formula, case, functional, remark, result
gas-phase dissociative attachment (e + PH₂(SiH₃) → SiH₃ + PH₂⁻), -, CCSD(T)//ωB97X-D3(BJ), not checked against measurements, thermochemical onset at 0 K 1.77 eV
H-occupied O vacancy in amorphous In-Ga oxide with In:Ga = 1:2, "Fermi level at the conduction band minimum, against ½O2 and ½H2", HISS, "a learned potential made the glass; not checked against measurements; some of its traps are shallow in r2SCAN, and may ionise in a larger cell", "standard deviation of the formation energy over sites, charge state -1 0.63 eV"
Mo(110)/a-SiO₂/Mo(110) stack with 1.8 additional O atoms per nm², interface 1, hybrid DFT (HSE06), one small model of the interface; this method failed its lab check on electron barriers, "Φ_B,p at the metal/oxide interface 4.43 eV"
CH₃CH(CH₃)NCCH₃(ads) → CH₃CH(CH₃)NCCH₂(ads) + H(ads) on NiAl(110) with mixed Al/Ni termination, -, rev-vdW-DF2, not checked against measurements, reaction energy at infinite separation of the adsorbed species 0.32 eV
"Sc- and Ta-codoped o-Hf₀.₅Zr₀.₅O₂ (Pca2₁), Sc at 3.12% and Ta at 3.12% of the cation sublattice", "stress-free, one quasi-random Hf15Zr15ScTaO64 cell, uniform polarization reversal with oxygen crossing the cation planes, through Pbcm", r²SCAN+rVV10, -, V_TS per cation 32.55 Å3; calculated energy gap (at the transition state) 4.32 eV
antiparallel-stacked heterobilayer of HfSe₂ atop GaSe with the stacking sequence AbbA BaC, "sites lettered from the bottom, anions in capitals, strained to a common lattice", r²SCAN+rVV10, not checked against measurements, absolute Γ-point VBM position (referenced to the vacuum above) -5.907 eV; wavefunction weight on layer 1 from the bottom at the valence band edge E_v 0.00 %; wavefunction weight on layer 2 from the bottom at the valence band edge E_v 100 %; E_CBM(M) − E_vac (top side) -4.976 eV; CBM weight on layer 1 from the bottom 1 %; CBM weight on layer 2 from the bottom 99 %
lanthanum- and cerium-doped Pca2_1 Hf₀.₅Zr₀.₅O₂ with the two dopants on 12.5% and 6.25% of the cation sites respectively and 3.12% of the O sites vacant for charge compensation, "stress-free, one quasi-random Hf13Zr13La4Ce2O62 cell, single domain, axis 1 the long one and 3 along the polarization as counted from fluorite", r²SCAN+rVV10, not checked against measurements; the polar phase is strongly distorted, e33 -0.70 C m⁻²; e31 -0.56 C m⁻²; e32 -0.79 C m⁻²; e15 0.13 C m⁻²; e24 0.46 C m⁻²
β-Si₃N₄(0001) functionalized with NH₂ at 6.0/nm² and NH at 6.0/nm², "band of the rock of NH2 bonded to Si (the higher in wavenumber of 2 such; 4 modes per cell) at the reacting site after the step N-H* + MoF6 → N-MoF5* + HF, 1.5 nm² cell", r²SCAN+rVV10, not checked against measurements; the product may have lower forms, IR band intensity per simulation cell (electric field along the surface normal) 20 km/mol